r2SCAN+rVV10 gives the etch step (*Si)SiF3 + F2(g) → *SiF + SiF4(g) (F2 breaking the last Si-Si back bond; once the site has reacted with 2 F2) on fluorine-terminated silicon (110) with one Si-F bond per top-layer atom (simulation box with 1.25 nm² in-plane area) (remark: its k-points omit Γ, so the gap may be too wide; may include the relief of strain in an etched pit) a theoretical E$_g$ (thin slab with surface states, after the step, any gaseous product desorbed) of 2.00 eV.

RPBE//r2SCAN+rVV10 gives the etch step CF4(g) → CF3 (on 3 Mo) + F (on 1 Mo) (CF4 breaking its C-F bond) on clean (001) facet of β-Mo$_2$N (periodic surface cell, 1.44 nm² in area) (remark: not checked against measurements; its electronic state is in doubt; r2SCAN+rVV10's magnetism here may be an artefact; the surface is metastable, as it has a lower form) a reactant adsorption energy before reaction (negative means binding) of 0.26 eV and a ΔE$_{rxn}$ (separated reactants → product) of -1.44 eV.

harmonic transition-state theory on optB88-vdW//rev-vdW-DF2 gives the decomposition of Ru(CO)$_5$* to Ru(CO)$_4$* + CO* on Al-terminated RuAl(100) with an overlayer of 14.9 Al atoms nm⁻² (slab area 1.61 × 10⁻¹⁴ cm² per cell) (remark: the same calculation in rev-vdW-DF2 missed its lab check on clean surfaces' barriers; the surface itself rearranges; the layer is metastable; may be too fast, as any rise to the separated fragments isn't counted; further bonds break past the saddle) a log10 of the reaction probability per incident gas molecule at 300 °C of 0.0.

DFT-PBEsol predicts that calcium and silicon co-doped AlN, hexagonal BN-like polymorph with planarity enforced, 16.7% and 16.7% of cation sites respectively (epitaxially strained to the (0001) plane of the wurtzite phase at -2% biaxial strain, single Al$_{32}$Ca$_8$Si$_8$N$_{48}$ SQS) (remark: the same calculation in HSE06 missed its lab check) has a theoretical band-gap energy (counting any defect levels) of 1.13 eV.

r2SCAN+rVV10 gives an α-In2Se3-type monolayer of In2S2Se (S-In-S-In-Se from the bottom) (the polar form is the one with its fourfold metal below, in the reversed form with its fourfold metal above, on the polar form's lattice) (remark: not checked against measurements) a vacuum-aligned VBM (top-side vacuum, at fractional distance 0.33 from Γ to M) of -5.728 eV and a CBM at Γ vs. vacuum (top surface) of -3.837 eV.

harmonic transition-state theory on r2SCAN+rVV10//rev-vdW-DF2 gives the reaction Ni(dmap)2* → Ni(CH3N(CH3)CH2C(CH3)O)(dmap)* + H* on Al/Ni-terminated NiAl(110) precovered with 1.8 dmap per nm² (1.64 nm² cell, dmap: 1-dimethylamino-2-propoxide) (remark: the same calculation in rev-vdW-DF2 missed its lab check on clean surfaces' barriers; the barrier may be too high, as the path starts above the reactants' lowest state; the layer rearranges into a higher form than its reference, and a lower one may exist; the search may have missed a lower arrangement of the layer; may be too fast, as any rise to the separated fragments isn't counted) a base-10 logarithm of the forward reaction rate constant in s⁻¹ at 200 °C of -2.6, a base-10 logarithm of the forward reaction rate constant in s⁻¹ at 300 °C of 0.1, a base-10 logarithm of the forward reaction rate constant in s⁻¹ at 400 °C of 2.1 and a log10 of the reactive sticking coefficient at 300 °C, neglecting site blocking by the layer of -10.7.

HSE06-D3(BJ)//r2SCAN+rVV10 gives the etch reaction CdF2(s) + 2 H(Me2amd)(g) → Cd(Me2amd)2(g) + 2 HF(g) (Me2amd = N,N'-dimethylacetamidinate) of CdF$_2$ in its bulk form (Fm-3m) (remark: only r2SCAN+rVV10 has a lab check's verdict) an overall energy of reaction per atom etched of 2.73 eV.

LAK on r2SCAN geometries predicts that an O atom (bonded to 3 In and 1 Zn; to 3 In without the defect; 3.03 Å from the defect) at an O vacancy with one H 3.7 Å away (charge -1; as H on metal; the missing O was bonded to 1 In, 1 Ga and 2 Zn; the metals nearest to the vacant site are Zn at 1.6 Å, In at 2.0 Å, In at 2.2 Å, Zn at 2.3 Å and Ga at 3.0 Å) in a-In–Ga–Zn–O with cation ratio In:Ga:Zn = 4:2:3 (remark: such values missed their lab check; a learned potential made the glass; it may ionize in a larger cell; metals trap two of the electrons, and in HSE06 such forms are almost never as stable as charge +1) has a ¹⁷O quadrupole coupling constant (C_Q) of 3.30 MHz.